First-principles data

- gas-phase ligand exchange Cu(hfac)(vtms) + AlH3 → CuH(vtms) + AlH2(hfac), hfac: hexafluoroacetylacetonate, vtms: vinyltrimethylsilane, SiC5H12: PW6B95-D3(BJ)//ωB97X-D3(BJ) (remark: not checked against measurements) transition-state enthalpy at 298 K (relative to the separated reactants, singlet path, step 2 of 2) -143.4 kJ/mol
- amorphous multicomponent oxide with In, Ga and Zn cations in a mole ratio of 3:1:2, O atom (bonded to 4 In; 3.31 Å from the defect) at an O vacancy (charge 0; the missing O was bonded to 3 In and 1 Zn; nearest metals Zn at 1.5 Å, In at 2.0 Å, In at 2.4 Å, In at 2.7 Å and In at 3.4 Å): HSE06 on r2SCAN geometries (remark: such values missed their lab check; a learned potential made the glass; includes a lasting rearrangement of the glass) quadrupole coupling C_Q of ¹⁷O 2.99 MHz